At the HISS level, interstitial O near the interface of HfO2/SiO2 on Si(110) (1.6 Å into the amorphous HfO2 from interface 3, the second interface of SiO2 with HfO2, bonded to 2 Hf + 1 O at charge 0, bonded to 3 Hf at charge -2) (remark: one site in one model; one charge is only metastable; the defect moves or rebonds away from this site; the same calculation in HSE06 missed its lab check) shows a thermodynamic transition level ε(0/-2) relative to the Si valence band maximum of -0.38 eV.

According to transition-state theory with Eckart tunneling on PBE0-D3(BJ)//ωB97X-D3(BJ), the protonolysis reaction SiCl4(g) + PH3(g) → PH2SiCl3(g) + HCl(g) (remark: the same calculation in ωB97M-V missed its lab check on rates) has a log10 of the high-pressure-limit rate constant (cm³ molecule⁻¹ s⁻¹) at 100 °C of -34.3, a log10 of the high-pressure-limit rate constant (cm³ molecule⁻¹ s⁻¹) at 200 °C of -29.7, a log10 of the high-pressure-limit rate constant (cm³ molecule⁻¹ s⁻¹) at 300 °C of -26.7 and a log10 of the high-pressure-limit rate constant (cm³ molecule⁻¹ s⁻¹) at 400 °C of -24.5.

At the HSE06 on r2SCAN geometries level, Mg-substituted 4H-SiC (P63mc, dopant concentration 7.6×10²⁰ cm⁻³, 1.56% of C positions) (neutral dopants in a periodic cell, on a hexagonal site adjacent to 4 Si, pure-host r2SCAN lattice, site symmetry m, spin-orbit coupling excluded) (remark: not checked against measurements; another form is close in energy, and other methods may prefer it) shows a net magnetic moment per dopant of 2 μB, a magnetic moment of the magnesium atom of 0.09 μB and a local magnetic moment on the neighbors of Mg of 0.53 μB.

According to DD-r2SCAN, a tantalum interstitial defect in α-Al2O3 (total magnetic moment 1 μB for q = +2 and 2 μB for q = +1) (remark: one charge is never the lowest (negative U); such values missed their lab check) has a full width at half maximum of the emission band at 0 K for electron capture at charge +2 of 0.69 eV and a PL band width W(0 K) for hole capture by the +1 state of 0.69 eV.

According to HSE06 ΔSCF on r2SCAN+rVV10 geometries, a C atom (in C2H9N2Si; bonded to 3 H and N; one of 2 alike) of the adsorbed product of the step O-SiH(NMe2)2* + NH3 → O-SiH(NH2)(NMe2)* + HNMe2 (earlier: SiH(NMe2)3 binds at O-H and loses NMe2 as HNMe2) on hydroxylated α-cristobalite SiO2(101) (single silanols, 4.9 OH/nm²) (0.61 nm⁻² coverage) (remark: its lab check passed, but had no case like this; the product may have lower forms) has a C 1s BE (vs. E_vac of the adsorbate-free surface, one-point calibration to experiment) of 291.16 eV.

At the r2SCAN ΔSCF on r2SCAN+rVV10 geometries level, a Cl atom (in ClMoO2; bonded to Mo) of the adsorbed product of the step MoO2Cl2 → MoO2Cl* + Cl* on bare (111)-oriented silver surface (0.87 nm⁻² coverage) (remark: its lab check passed, but had no case like this; the product may have lower forms) shows a Cl 2p3/2 BE (vs. EF, one-point calibration to experiment) of 198.54 eV.

According to PBEsol ΔSCF on r2SCAN+rVV10 geometries, an F atom (bonded to C; F-C 1.31 Å; one of 2 alike) of intact adsorbed hexafluorobutadiene on bare MgO(100) (coverage 0.71 per nm²) (remark: not checked against measurements; at best metastable, as a reacted form is lower) has an EB(F 1s) minus EB of F bonded to C in gaseous C4F6 (F–C 1.31 Å) of -1.99 eV.

At the r2SCAN with half a core hole level, an O atom (neighbours In at 2.09 Å (which has 5 O), In at 2.13 Å (5 O), In at 2.20 Å (6 O), In at 2.28 Å (5 O)) in amorphous In-Zn-O with In:Zn = 5:1 (pristine structure from quench run 2, 1 eV line broadening, absolute energy scale set by the measured peak of ZnO) (remark: not checked against measurements; a learned potential made the glass) shows an oxygen K-edge photoabsorption cross section at peak 1 of 2 of 1.18 Mb and a cross section at the 2nd of 2 maxima in the O K-edge NEXAFS of 1.03 Mb.

At the PBEsol level, polar Pca2₁ ZrO2 with cation-site fractions of 3.12% Sr and 6.25% Ta (mechanically free, single SQS configuration Zr29Ta2SrO64, uniform polarization flip, spacer layers turn polar and polar layers turn into spacers) (remark: the same calculation in r2SCAN+rVV10 missed its lab check; real films switch at far lower fields) shows a forward intrinsic coercive field (maximum-slope estimate from the switching path) of 10.2 MV/cm and an intrinsic coercive field for backward switching, from the steepest slope of the energy path of 10.0 MV/cm.

According to HSE06 on r2SCAN geometries, interstitial Zn at the perfect screw dislocation in gallium arsenide (GaAs) [F-43m] (Burgers vector 1/2⟨110⟩, line along ⟨110⟩, core structure: glide set, reconstructed with a double period, one defect per 16.0 Å of line) (remark: the same calculation in r2SCAN missed its lab check in Si) has an Eb to the dislocation (Eb > 0 attractive), EF at midgap, q_core = 0, q_bulk = +2 of 2.16 eV and a segregation energy to the dislocation for charge state 0, sign chosen so that positive means attraction of 2.37 eV.

At the harmonic transition-state theory on optB88-vdW//rev-vdW-DF2 level, the step CH3CH2I* → C2H5* + I* on hfac-precovered Ir(111) (1.9 hfac/nm²) (1.61 nm² cell, hfac: hexafluoroacetylacetonate) (remark: the same calculation in rev-vdW-DF2 missed its lab check on clean surfaces' barriers; further bonds break past the saddle) shows a log10 of the forward rate coefficient in s⁻¹ at 200 °C of 9.7, a log10 of the forward rate coefficient in s⁻¹ at 300 °C of 10.2, a log10 of the forward rate coefficient in s⁻¹ at 400 °C of 10.5 and a log10 of the reverse rate constant in s⁻¹ at 300 °C, per site at unit coverages of 1.6.

At the transition-state theory with Eckart tunneling on ωB97M-V//ωB97X-D3(BJ) level, the gas-phase reaction MoCp2 + SiF(OH)(OSiH3)2 → MoH(OSiF(OSiH3)2)Cp2 (second reactant: a molecular model of a silanol beside a fluoride; surface modeled: silica) (remark: not checked against measurements; needs a change of spin, so may be far slower; another path, which needs no crossing of spins, may set the rate) shows a log10 k (k in cm³ molecule⁻¹ s⁻¹, 100 °C, singlet path, high-pressure limit) of -21.1, a log10 k (k in cm³ molecule⁻¹ s⁻¹, 200 °C, singlet path, high-pressure limit) of -20.4, a log10 k (k in cm³ molecule⁻¹ s⁻¹, 300 °C, singlet path, high-pressure limit) of -19.8 and a log10 k (k in cm³ molecule⁻¹ s⁻¹, 400 °C, singlet path, high-pressure limit) of -19.4.

According to r2SCAN, a Ga atom (bonded to 4 O; 3.97 Å from the defect) at interstitial H (charge -1; as H on metal; nearest metals Zn at 1.7 Å, Ga at 1.7 Å, Ga at 3.2 Å, Ga at 3.3 Å and Ga at 3.4 Å) in amorphous Ga-Zn-O with Ga:Zn = 2:1 (remark: not checked against measurements; a learned potential made the glass; usually not the lowest form at this charge; includes a lasting rearrangement of the glass; without the cell's charged background, about 0.2 eV higher per unit of positive charge; with the core hole its sign may differ) has an initial-state Ga 1s binding energy relative to the average for gallium in the defect-free film of 0.25 eV and a Ga 1s BE shift (initial state only, same atom, defective minus pristine) of 0.12 eV.

At the RPBE//rev-vdW-DF2 level, atomic F adsorbed on Si-terminated MnP-type RhSi(011) (axes b < a < c) precovered with 7.6 F per nm² (periodic surface cell of 1.58 square nanometres) (remark: the same calculation in rev-vdW-DF2 missed its lab check on clean surfaces; the surface itself rearranges; the layer rearranges into a higher form than its reference, and a lower one may exist; an adsorbed state may be short-lived; the search may have missed a lower arrangement of the layer) shows a chemisorption or physisorption energy (negative if bound) of -4.59 eV and a shift in adsorption energy vs. the clean surface (positive if weaker) of 0.50 eV.

According to r2SCAN, substitutional yttrium on the germanium site in α-quartz GeO2 (total magnetic moment 1 μB for q = 0 and 0 μB for q = -1) (remark: the same atoms are lower as another defect; such energies were too low in their lab check) has a vertical photoluminescence energy for electron capture at charge 0 of 1.80 eV, an optical ionization energy (vertical) for electron detrapping from charge -1 of 3.83 eV, a vertical emission energy for radiative hole capture at charge state -1 of 0.38 eV and an E_opt (vertical), hole photoionization to the valence band from charge 0 of 2.41 eV.

At the optB86b-vdW on r2SCAN geometries level, Mn migration by the vacancy mechanism in ZrC [Fm-3m] (on C's site, paired with a vacancy of C) (remark: the same calculation in r2SCAN missed its lab check; a lower path may be missing) shows an activation energy of diffusion at a fixed vacancy concentration of 1.75 eV.

At the LAK with a full core hole on r2SCAN geometries level, an O atom (of a hydroxyl; neighbours Ga at 1.87 Å (which has 4 O), Ga at 2.22 Å (5 O); H at 0.969 Å; 0.97 Å from the defect) at interstitial H (charge +1; as a hydroxyl; nearest metals Ga at 2.4 Å, Ga at 2.7 Å, Ga at 3.1 Å, Ga at 3.3 Å and Ga at 3.3 Å) in glassy Ga2O3 (remark: such values missed their lab check; a learned potential made the glass) shows an O K-edge absorption onset shift relative to the same atom without the defect of 0.82 eV and an O K-edge absorption centroid shift relative to the same atom without the defect of 0.70 eV.

According to r2SCAN ΔSCF on r2SCAN+rVV10 geometries, a surface O atom (bonded to H and 3 La, and to Hf of the adsorbate; donating an H bond to O; 0.1 Å below the adsorbate-free surface's top heavy atom) beside the adsorbed product of the step O-Hf(NMe2)3* + H2O → O-Hf(NMe2)2(OH)* + HNMe2 (earlier: Hf(NMe2)4 binds at O-H and loses NMe2 as HNMe2) on hydroxylated hexagonal La2O3(0001) (10.0 OH/nm²) (0.83 nm⁻² coverage) (remark: its lab check passed, but had no case like this; one of several forms of this termination; the surface is metastable, as it has a lower form; the substrate's O line converged slowly; the product may have lower forms; a little less sure, as it converged slowly) has an O 1s binding energy shift relative to the substrate peak of 2.17 eV and a final-state contribution to the O 1s core-level shift relative to the substrate peak of 1.22 eV.

At the r2SCAN+rVV10 level, the reaction Si-O + HCl → Si-Cl + H-O of one molecule with one Si-O bond in Al2SiO5 with an amorphous structure (at one 1.57 Å bond between the attacked Si (bonded to 4 O) and the leaving O (bonded to 1 Si and 1 Al, bond angle 134°), selected for its low transition state) (remark: a learned potential made the glass; other bonds change too; the attacked bond doesn't fully break; includes a lasting rearrangement of the glass) shows a zero-point vibrational energy correction to the reaction energy (isolated molecule and bare glass as reactants) of 0.15 eV.

According to HISS, an O vacancy with added H near the interface of orthorhombic Hf0.5Zr0.5O2(100) on amorphous SiO2 (1.8 Å into the orthorhombic Hf0.5Zr0.5O2 from interface 2) (remark: one site in one model; not checked against measurements) has an Eb(H) at constant q = +1 (vs. free H atom, Eb > 0 means bound) of 3.72 eV, an Eb(H) at constant q = 0 (vs. free H atom, Eb > 0 means bound) of 2.87 eV, an Eb(H) at constant q = -1 (vs. free H atom, Eb > 0 means bound) of 3.00 eV and a binding energy (positive if bound) relative to a free H atom (Fermi level at the CBM of orthorhombic Hf0.5Zr0.5O2) of 2.28 eV.

According to r2SCAN with a full core hole, an O atom (neighbours Ga at 1.84 Å (which has 4 O), Ga at 1.90 Å (5 O), In at 2.11 Å (5 O); 2.9 Å from the defect) at an O vacancy (charge +2; the missing O was bonded to 2 Ga and 1 Zn; nearest metals Ga at 1.9 Å, Zn at 2.6 Å, Ga at 2.6 Å, Ga at 3.3 Å and Zn at 3.4 Å) in amorphous In-Ga-Zn-O (In:Ga:Zn = 1:3:2) (broadening of 1 eV, energy axis shifted so the ZnO peak matches experiment) (remark: such values missed their lab check; a learned potential made the glass) has an O K-edge XAS peak position (5th of 5 peaks) of 544.8 eV.

According to r2SCAN+rVV10, a shorted capacitor of wurtzite AlN (0001) between Pt(111) electrodes (8 cation planes thick, fcc Pt strained to fit the film, abrupt single-domain model, with 1 N removed and 1 O added for each outermost cation at its top interface, polarized toward the top interface) (remark: not checked against measurements; an electrode reconstructed) has a Pz(mid-film structure) − Pz(layered hexagonal) at zero field of 127.2 μC/cm2, an electric displacement field at the center of the film of 120.9 μC/cm2 and a through-thickness strain in the middle of the film relative to bulk strained to the same in-plane lattice of -0.6 %.

At the ωB97X-D3(BJ) level, gaseous W(PF3)4⁺ (doublet, cation of: tetrakis(trifluorophosphine)tungsten) shows a Hirshfeld atomic charge of W of 0.20 e, a least positive Hirshfeld charge on one trifluorophosphine ligand of 0.19 e, a most positive Hirshfeld charge on one trifluorophosphine ligand of 0.21 e, a W Hirshfeld spin population of 0.73, a lowest Hirshfeld spin population on one trifluorophosphine ligand of 0.02 and a highest Hirshfeld spin population on one trifluorophosphine ligand of 0.11.

According to r2SCAN ΔSCF on r2SCAN+rVV10 geometries, a surface O atom (bonded to 3 Y, and to Zn of the adsorbate; 0.2 Å below the adsorbate-free surface's top heavy atom) beside the adsorbed product of the step O-H* + ZnEt2 → O-ZnEt* + C2H6 on surface-hydroxylated bixbyite-structured Y2O3(111) bearing 3.1 bridge-bonded OH per nm² (0.52 nm⁻² coverage) (remark: its lab check passed, but had no case like this; the product may have lower forms) has an O 1s BE (vs. E_vac of the adsorbate-free surface, one-point calibration to experiment) of 533.50 eV, an O 1s binding energy shift relative to the substrate peak of 0.61 eV, a ΔBE_initial(O 1s) vs. substrate peak of 0.53 eV and a final-state contribution to the O 1s core-level shift relative to the substrate peak of 0.08 eV.